Within LAK ΔSCF on r2SCAN geometries, the O atom (of those within 4 Å) whose 1s level changes most at an O vacancy (charge 0) in InGaZnO4 in a low-density amorphous state at 5.24 g/cm³ (remark: not checked against measurements; a learned potential made the glass; some sites aren't minima in HSE06; some sites include a lasting rearrangement of the glass) is found to have an O 1s ⟨ΔEb⟩ over 32 sites (zero at the mean O binding energy of the film without defects) of 0.07 eV, an O 1s BE shift vs. the defect-free film's O mean (lowest of 32 sites) of -0.81 eV, an Eb(O 1s, highest of 32 sites) − Eb(O 1s, defect-free film mean) of 0.90 eV, an O 1s binding energy shift scatter (1σ, 32 sites) of 0.45 eV, a mean O 1s binding-energy shift of the 4 sites coordinated by 1 Ga and 2 Zn, referenced to the mean for O in the defect-free film of 0.40 eV and a mean O 1s binding-energy shift of the 3 sites coordinated by 1 Ga and 3 Zn, referenced to the mean for O in the defect-free film of 0.60 eV.